{"formula": "Al2GaAs3", "sg": "R3, #146", "xc": "DFT-LDA", "formation energy [eV/atom]": -0.41}
{"formula": "SrAg4In", "sg": "F-43m", "xc": "r²SCAN", "density of states within about 0.2 eV of the Fermi level [states/eV per atom]": 0.417, "Drude plasma energy (mean over directions) [eV]": 5.091, "resistivity times mean free path, ρλ (mean over directions) [10⁻¹⁶ Ω m²]": 13.57}